Simulation summary

ScV2O4 (P3121) was studied in r2SCAN, where its calculated band gap equals 0.00 eV. Within HSE06, Ac₂Pd₂O₇ (Fd3̄m, cubic) is found to have a calculated lowest direct bandgap of 2.19 eV and a bandgap calculated with spin–orbit coupling (SOC) of 1.76 eV. Within r2SCAN, LuYCu₂O₄ (R3̄m, rhombohedral) is found to have an electron DOS mass of 0.76 mₑ, a hole DOS mass of 14.19 mₑ, an average effective mass of holes with the r²SCAN functional of 3.01 mₑ, a minimum interband spacing to the next-higher band over near-edge electron states of 1.03 eV, a smallest principal value of the conduction-band effective mass tensor of 0.52 mₑ and a m*_e along the heaviest axis of 0.95 mₑ. LiCoAl₂ (Fm3̄m, cubic) was studied in r2SCAN, where its V/N equals 12.3 Å^3/atom. Within r2SCAN, Ca27Po2S25 (Immm) is found to have a magnetic moment of 0.00 μ_B/atom. Ag₂CdO₄ (I4₁/amd, tetragonal) was studied in HSE06 with spin-orbit coupling where it matters, over all directions, where its average electron effective mass equals 1.19 mₑ. Within r2SCAN, SrPbIn₂Ge₈N₁₄ (P3, trigonal) is found to have a hydrogenic donor binding energy of 3.4 meV, an a_B* of a hydrogen-like donor of 57.3 Å and a static permittivity ε_s in the screened Coulomb potential of a point charge of 37.7. Within r2SCAN, a CsTiV₂W₈Si₂₂N₄₄(010) slab (Pm, monoclinic) is found to have an E_vac − E_F of 3.30 eV.